| formula | space group | system | theory | remark | result |
|---|---|---|---|---|---|
| monoclinic ZrO2 | P21/c | Mg on Zr's site next to interstitial H, in its lowest form at each charge | DD-r2SCAN | the pair may not be bound; not checked against measurements | lowest principal value of the elastic dipole (positive if it expands the crystal) (charge -3, Fermi level at the valence band top) -1.8 eV; middle principal value of the elastic dipole (positive if it expands the crystal) (charge -3, Fermi level at the valence band top) 3.8 eV; highest principal value of the elastic dipole (positive if it expands the crystal) (charge -3, Fermi level at the valence band top) 17.8 eV |
| amorphous SiO2 with an areal OH density of 4.1 groups/nm² | - | reaction O-H* + O-AlMe(OiPr)* → (O)2Al(OiPr)* + CH4 (later ligand exchange; following O-H* + AlMe2(OiPr) → O-AlMe(OiPr)* + CH4; the grafted Al is bonded to one O and one OH of the surface), in-plane supercell area 1.45 nm² | transition-state theory on RPBE//r2SCAN+rVV10 | r2SCAN+rVV10 missed its lab check on barriers; a higher saddle may lie on the way; one patch of a glass that a learned potential made | log10 of the rate constant of crossing the barrier in s⁻¹ (100 °C) -1.4; log10 of the rate constant of crossing the barrier in s⁻¹ (200 °C) 1.5; log10 of the rate constant of crossing the barrier in s⁻¹ (300 °C) 3.4; log10 of the rate constant of crossing the barrier in s⁻¹ (400 °C) 4.7 |
| β-Si3N4 | P63/m | B on Si's site next to C on N's site, charge -1, spin 1/2, on the N site with 3 Si at a mean 1.73 Å, about Cs symmetry, nucleus: N with 1 B at 1.62 Å and 2 Si at 1.71 to 1.72 Å, 2.65 Å from the atom with the most spin, mean of 2 alike | r2SCAN on HSE06 geometries | - | quadrupole coupling eQVzz/h of ¹⁴N -2.43 MHz; net spin on the atom (in its Voronoi cell) 0.021 electrons |
| zinc blende GeSi | - | Er_Si center, ordered model, q = +1, Er relaxed off-site, without phonon–carrier scattering, n_def = 1×10²⁰ cm⁻³ | r2SCAN + T-matrix and Boltzmann transport | this method missed its lab check on dopants that give free carriers; rough, as its electronic state depends on the k-points; the real, disordered material conducts heat much less well; sensitive to a small gap between the defect's levels | mean phonon-defect scattering rate from the force-constant change alone (0.5 THz) 0.076 ns⁻¹; mean phonon-defect scattering rate from the force-constant change alone (1 THz) 1.4 ns⁻¹; mean phonon-defect scattering rate from the force-constant change alone (1.5 THz) 21 ns⁻¹; mean phonon-defect scattering rate from the force-constant change alone (2 THz) 100 ns⁻¹; mean phonon-defect scattering rate from the force-constant change alone (3 THz) 130 ns⁻¹; mean phonon-defect scattering rate from the force-constant change alone (4 THz) 100 ns⁻¹ |